DFT results

Calculations on the gas-phase reaction IrHF5 + H2 → IrH2F4 + HF with ωB97X-D3(BJ) (remark: a species has a lower, rearranged form) yield a Ir-H distance (new bond in the first product) of 1.54 Å, a Ir-H Mayer bond order (new bond in the first product) of 0.81 and a Hirshfeld charge on the Ir in the first product of 0.66 e.